Formula  System  Method  Remark  Result
an In vacancy with added 3 H near the interface of amorphous HfO2 on amorphous In2O3  3.0 Å into the amorphous In2O3 from interface 1  TASK  one site in one model; one charge is only metastable; the glass itself may hold the carrier; the same calculation in HSE06 missed its lab check  trap energy ET − EV for the +1/0 transition, with respect to the a-In2O3 valence band -0.15 eV
O vacancy near an interface of the HfO2/SiO2/Si(001) stack  4.6 Å into the amorphous HfO2 from interface 3, the second interface of SiO2 with HfO2, at a site bonded to 3 Hf  TASK  one site in one model; a metastable level in HSE06; includes a wider rearrangement of the stack; not converged with the cell's size; a lower structure may be missing; the same calculation in HSE06 missed its lab check  ε(+2/+1) − E_VBM, Si 0.64 eV
SiH3 adsorbed on Si-terminated Mo3Si(110) precovered with 17.7 O per nm²  1.35 nm² cell  rev-vdW-DF2  the surface itself rearranges; the layer rearranges into a lower form than its reference; the layer has a lower arrangement that the search missed; may include a further rebuilding of the surface  d_min(Si_ads-Si_surf) 2.33 Å; r(Si–H) within the adsorbate 1.49 Å
aqueous conversion of [Ge(H2PO4)(H2O)3]⁺ (seesaw, singlet, ligand bound by 1 phosphoryl O, protonated at phosphoryl O ×2) to [Ge(H2PO4)(H2O)2]⁺ (trigonal pyramidal, singlet, ligand bound by 1 phosphoryl O, protonated at phosphoryl O ×2)  balanced by liquid water; ligand, in any protonation state: phosphate  PBE0-D3(BJ)/SMD//B3LYP-D4 with no outer waters  not checked against measurements  standard Gibbs free energy change at 25 °C 10.9 kJ mol⁻¹